Simulation summary

| Crystal | Space group | Case | Theory | Bulk modulus K [GPa] | measured |
|---|---|---|---|---|---|
| Ge<sub>11</sub>Sn | P3m1, no. 156 | - | SevenNet-0 (machine-learned potential) | 42 | - |
| 2H-WSe<sub>2</sub> | - | - | PBE+D3(BJ) | 58 | bulk modulus = 72 GPa |
| niobium arsenide NbAs<sub>2</sub> | C2/m, no. 12 | C2 starting geometry | PET-MAD-S 1.6 (machine-learned potential) | 111 | - |
| Ti<sub>3</sub>MoSi<sub>3</sub>Ge | Pm, no. 6 | - | PET-MAD-S 1.6 (machine-learned potential) | 130 | - |
| Ca<sub>4</sub>Te<sub>3</sub>Se | Pm-3m, no. 221 | - | PBEsol | 43 | - |
| BN | F-43m | - | rev-vdW-DF2 | 378 | bulk modulus = 400 GPa (cubic) |
| LiMg2Co3O8 | R3m | - | SevenNet-0 (machine-learned potential) | 92 | - |
| Ag-Tl compound AgTl<sub>4</sub> | Im-3m, no. 229 | at p = 2 GPa | MACE-MPA-0 (machine-learned potential) | 33 | - |
| yttrium scandium nitride YScN<sub>2</sub> | P4/mmm, no. 123 | - | r²SCAN | 186 | - |
| zirconium nitride ZrN | Fm-3m, no. 225 | constrained to the TiN lattice | SevenNet-l3i5 (machine-learned potential) | 716 | unstrained ZrN (cubic rocksalt, Fm-3m): bulk modulus = 249 GPa |
| Fe-Ag-Co-Ga compound Fe<sub>3</sub>Ag<sub>2</sub>Co<sub>3</sub>Ga<sub>2</sub> | P4mm, no. 99 | - | MACE-MPA-0 (machine-learned potential) | 121 | - |
| NaLaHf2O6 | P4/mmm | at 12 GPa | revPBE+U | 205 | - |